| crystal | space group | functional | wavenumber of the lowest-lying optical phonon at the Brillouin zone centre (negative if imaginary) [1/cm] |
|---|---|---|---|
| NbAg2 | Immm | PET-OMat-S (machine-learned potential) | 92.76 |
| TaW2Cu | Fm-3m, #225 | DFT-PBEsol | 87.28 |
| TiAgSi2 | P4/nmm, #129 | PET-OMat-S (machine-learned potential) | 27.79 |
| LaLuH2O2S2 | Pm, #6 | MACE-MPA-0 (machine-learned potential) | 63.19 |